{"compound": "La2PbI2", "space_group": "P-3m1", "system": "sheet, 2 layers", "method": "r²SCAN+D3(BJ)", "ionization energy [eV]": 4.53}
{"compound": "In4BiTe3", "space_group": "I4/mmm", "system": "neutral indium vacancy (VIn) (next to 1 Bi and 5 Te), 32-atom simulation cell", "method": "DFT-PBEsol", "density of states within about 0.4 eV of the Fermi level [states/eV per atom]": 0.346}
{"compound": "YSc2Pd4Zn", "space_group": "R-3m", "system": "(11-20) slab, thickness t = 11.4 Å", "method": "r²SCAN+SOC", "density of states within about 0.2 eV of the Fermi level [states/eV per atom]": 0.653}
{"compound": "Ti4TaN4", "space_group": "I4/m", "method": "GAM", "density of states within about 0.2 eV of the Fermi level [states/eV per atom]": 0.426}